ωB97M-V//ωB97X-D3(BJ) predicts that the gas-phase ion-pair formation e⁻ + Me2NNH2 → (CH3)2NNH⁺ + H⁻ + e⁻ (parent molecule: 1,1-dimethylhydrazine) (remark: not checked against measurements) has a 0 K thermochemical limit for the reaction of 9.12 eV.

r2SCAN-D4//ωB97X-D3(BJ) gives e + TaF2(OH) → F + TaF(OH)+ + 2e (dissociative ionization, gas phase) (remark: not checked against measurements) a 0 K thermochemical limit for the reaction of 13.83 eV.

B2GP-PLYP-D3(BJ)//ωB97X-D3(BJ) gives the gas-phase dissociative ionization e⁻ + GaCp → Ga⁺ + Cp + 2 e⁻ (remark: not checked against measurements) a 0 K thermochemical limit for the reaction of 9.68 eV.

B2GP-PLYP-D3(BJ)//ωB97X-D3(BJ) predicts that the gas-phase dissociative electron attachment e⁻ + BH2(iPr) → BH(iPr) + H⁻ (remark: not checked against measurements) has a 0 K thermochemical limit for the reaction of 3.85 eV.